Simulation summary

Q: What does DFT (r2SCAN) give for interstitial B in Ruddlesden-Popper Ba2ZrO4 in I4/mmm?
A: The change in the cell's net magnetic moment due to a single boron interstitial is 1 μ_B.